Calculated properties

Formula	Space group	System	Theory	Result
Pd<sub>8</sub>Ni<sub>4</sub>La	I4/mmm	-	r2SCAN meta-GGA	volume 15.0 Å³ per atom
Zn<sub>2</sub>Na<sub>2</sub>SiS<sub>5</sub>	P2<sub>1</sub>	-	r2SCAN, of the electrons alone, at long wavelengths	n<sub>max</sub> − n<sub>min</sub> 0.037; index of refraction 2.087
SnZn<sub>3</sub>GeTe<sub>5</sub>	R3m	-	r2SCAN with independent particles and HSE06's gap, at long wavelengths	long-wavelength birefringence in the independent-particle approximation 0.222; independent-particle refractive index in the long-wavelength limit 3.71
Be2BO2(BO3)	Ima2	-	r2SCAN meta-GGA	density 2.62 g/cm3; E<sub>hull</sub> (compound itself excluded from the hull) 10 meV/atom; cohesive energy per atom 6.55 eV per atom
MoPd<sub>2</sub>O<sub>4</sub>	C2/c	spin-orbit: if heavy	phonons alone in r2SCAN, at 300 K	intrinsic (phonon-limited) resistivity ρ<sub>e</sub>-ph at T = 300 K (r²SCAN plus SOC correction, if any) 13.94 μΩ-cm; electronic mean free path ℓ at T = 300 K from r²SCAN, with any spin–orbit coupling correction included 20.4 nm
YGeAsO<sub>6</sub>	P-31c	(10-12) slab	r2SCAN meta-GGA	valence band maximum below the vacuum level 7.16 eV
GaInAsP	Pmm2	-	r2SCAN meta-GGA	ΔH<sub>f</sub> -0.40 eV per atom
Bi<sub>2</sub>SnMg	I-42d	-	r2SCAN meta-GGA	bulk modulus B 34 GPa
Fe<sub>4</sub>Co<sub>2</sub>TeSe<sub>5</sub>	Pmm2	-	r2SCAN meta-GGA	density 5.25 g/cm3; E<sub>hull</sub> (compound itself excluded from the hull) 32 meV/atom; cohesive energy per atom 3.91 eV per atom
Ta<sub>2</sub>O<sub>3</sub>Br<sub>3</sub>	Amm2	-	HSE06 hybrid DFT	theoretical bandgap energy 1.85 eV
Au<sub>6</sub>PdBa<sub>12</sub>	R-3	-	r2SCAN meta-GGA	G 7 GPa; Young's modulus E 19 GPa
D019 PtCo<sub>3</sub>	-	double counting: fixed, bands: r2scan, kelvin: 300	r2SCAN+DMFT at 300 K with a fixed double counting, paramagnetic, with an assumed rate for phonons	ρ (paramagnetic, DMFT, T = 300 K) 25 μΩ-cm